Computed values

In experiments on Bi (phase not stated), the band gap is 0.8 eV (monolayer, planar honeycomb bonded to SiC(0001), topologically nontrivial gap). When Bi (P63/mmc) is calculated with DFT-r2SCAN, the calculated band gap is 0.0 eV.
When CaAgTe2 (P4/mmm) (using the CaAgSe2 cell parameters) is calculated with DFT-HSE06, the calculated band gap is 0.0 eV.